DFT results

crystal	symmetry	system	theory	remark	energy of formation [eV/atom]
Zn3MgSr4Ge4	#12	-	HSE06	doubtful: it includes the strain energy of another functional's geometry	-0.55
Sn2VSe6	#12	-	rev-vdW-DF2	-	-0.40
NiCoScGe2	#119	-	r2SCAN	doubtful: it includes the strain energy of another functional's geometry	-0.55
Cs2GeBr4	#139	-	PET-MAD-S 1.6 (machine-learned potential)	-	-1.58
Fe7InCN	P42/mmc	-	PBEsol	-	-0.03
Al3NiLa3Ge2	#189	-	LDA	-	-0.68
Mo3Rh2Ni	P-6m2	-	RPA@r2SCAN	-	0.01
Mo4Nb2Ta	#160	-	PBEsol	-	0.29
PtCo5MoTa	#123	-	r2SCAN	-	-0.06
carbon dioxide (CO2)	#62	started as Pnma	RPA@r2SCAN	-	-1.37
Mg4Y3Sr	#123	-	mBEEF	-	-0.07
CaCu2Sn2	C2/m	-	HSE06	doubtful: it includes the strain energy of another functional's geometry	-0.34
NiFe2Rh6Ti3	#12	-	PBEsol	-	-0.52
InCs3F6	#139	-	LDA	-	-2.85
AlB2N2P	#156	-	MACE-MPA-0 (machine-learned potential)	-	-0.62
W3TaSe8	#25	-	r2SCAN+D3(BJ)	-	-0.68
Ga8P4As3Sb	#156	-	MS0	doubtful: it includes the strain energy of another functional's geometry	-0.32
In2Cu3Sb	#38	-	PBEsol	-	0.13
MoTi4	#166	-	PET-OMat-S (machine-learned potential)	-	-0.03
InSbS	#12	-	HSE06+D3(BJ)	-	-0.40
W3Cr3Ge2	#155	-	MACE-MPA-0 (machine-learned potential)	-	0.04
Pd6Te5S	#155	-	PBEsol	-	-0.33
AlGaO3	#10	-	GAM	-	-2.03
ZnCu2O4	#227	-	SevenNet-l3i5 (machine-learned potential)	-	-0.67